Computed values

wurtzite GaN [#186], defect pair of a manganese atom occupying a gallium lattice site and a tin atom occupying a gallium lattice site, net spin 3 μB at charge +2 and 4 μB at charge +1 by HISS (remark: the pair isn't bound at some charges; this method missed its lab check) => trap level E<sub>t</sub> − E<sub>v</sub> (2+/+) 0.44 eV, trap depth E<sub>c</sub> − E<sub>t</sub> (2+/+) 3.62 eV
3C-SiC [F-43m], vanadium (V, which isn't a vacancy) on Si's site, in its lowest form at each charge by DD-r2SCAN (remark: not checked against measurements) => trap level E<sub>t</sub> − E<sub>v</sub> (+/0) 1.32 eV, linear pressure coefficient of ε(+1/0) − E<sub>VBM</sub> 12 meV/GPa, rate of change with pressure of E<sub>C</sub> − E<sub>T</sub> for the (+1/0) level -14 meV/GPa
zirconium adatom on a free-standing trigonal-prismatic (2H) MoS<sub>2</sub> monolayer by dielectric-dependent range-separated hybrid r2SCAN (remark: the same atoms are lower as another defect; a charge is only barely stable; such values missed their lab check) => acceptor ionization energy (0/-) 2.61 eV, trap depth E<sub>c</sub> − E<sub>t</sub> (0/-) 0.14 eV, (0/-1) charge transition level relative to the vacuum level -4.05 eV
rhombohedral perovskite AlLaO<sub>3</sub>, defect pair of a nitrogen atom occupying an oxygen lattice site and an oxygen vacancy, in its lowest form at each charge by HSE06 (remark: not checked against measurements) => acceptor ionization energy (0/-) 4.10 eV
α-quartz SiO2 [P3221], P on Si's site next to Sn on Si's site, in its lowest form at each charge by DD-r2SCAN (remark: not checked against measurements) => trap level E<sub>t</sub> − E<sub>v</sub> (+/0) 6.70 eV, linear pressure coefficient of ε(+1/0) − E<sub>VBM</sub> 90 meV/GPa, rate of change with pressure of E<sub>C</sub> − E<sub>T</sub> for the (+1/0) level 39 meV/GPa
wurtzite CdSe [#186], interstitial potassium by r2SCAN+rVV10 with HSE06 band edges + a hydrogenic model with r2SCAN's band mass (remark: a lower state may be missing; spin-orbit coupling matters here, and is left out) => trap level E<sub>t</sub> − E<sub>v</sub> (+/0) 1.57 eV, donor ionization energy (+/0) 0.02 eV
rhombohedral Bi<sub>2</sub>Te<sub>3</sub> [#166], interstitial titanium by G0W0@r2SCAN + r2SCAN+rVV10 relaxation energies (remark: a lower state may be missing; spin-orbit coupling matters here, and is left out; less sure for a partly filled d or f shell; a charge may not be stable; not converged with the cell's size; not checked against measurements) => trap level E<sub>t</sub> − E<sub>v</sub> (4+/3+) 0.25 eV
luzonite AlGa<sub>3</sub>As<sub>4</sub> [#215], tin atom occupying an aluminum lattice site, an ordered alloy by DD-RSH-CAM + a hydrogenic model with r2SCAN's band mass (remark: this method missed its lab check) => trap level E<sub>t</sub> − E<sub>v</sub> (+/0) 1.89 eV, donor ionization energy (+/0) 0.00 eV
wurtzite ZnO [P63mc], Ni on Zn's site, net spin 3 μB at charge +1 and 2 μB at charge 0 by DD-r2SCAN => trap level E<sub>t</sub> − E<sub>v</sub> (+/0) 1.28 eV, donor ionization energy (+/0) 2.07 eV [measured: ZnO (P63mc): defect level below the conduction band 0.036 eV (single crystal, for Ni, donor, Ni 7.0e17 cm-3, Hall effect vs temperature)]
Ge-I, substitutional nickel atom, in its lowest form at each charge by r2SCAN (remark: the spin is unsure) => trap level E<sub>t</sub> − E<sub>v</sub> (-/2-) 0.34 eV, linear pressure coefficient of ε(-1/-2) − E<sub>VBM</sub> 20 meV/GPa, rate of change with pressure of E<sub>C</sub> − E<sub>T</sub> for the (-1/-2) level 26 meV/GPa [measured: Ge (Fd-3m): defect level above the valence band 0.22 eV (for Ni, double acceptor, first ionisation level)]
interstitial Co in amorphous GeS<sub>2</sub>, mean over cells' lowest sites by PBEsol on r2SCAN geometries (remark: not checked against measurements; a learned potential made the glass; the guest binds to a flaw of the glass in some cells; charge or spin leaves the guest in some cells; an electronic state is unsure; this method may prefer other sites; inside a band) => trap level E<sub>t</sub> − E<sub>v</sub> (3+/2+) -0.80 eV
HfSiO<sub>4</sub> [#141], lanthanum atom occupying a hafnium lattice site, net spin 2 μB at charge +1 and 1 μB at charge 0 by r2SCAN (remark: less sure for a partly filled level; one charge would lose its carrier to a band; depends on the cell's size; this method missed its lab check) => trap level E<sub>t</sub> − E<sub>v</sub> (+/0) -0.11 eV, donor ionization energy (+/0) 6.11 eV